Computed values

optB88-vdW//rev-vdW-DF2 predicts that the surface reaction BH<sub>2</sub>OH_ads → BH<sub>2</sub>_ads + OH_ads over Ru(0001) (remark: not checked against measurements) has a reaction energy (each species adsorbed separately) of 0.73 eV.